Within r2SCAN-L, KLiTlSb [R3m, rhombohedral] is found to have a volume of 32.4 A^3/atom. SbAsO4 [I41/a] was studied in PBEsol0, where its frequency of the highest optical mode at Γ in the computed cell equals 829.9 cm-1.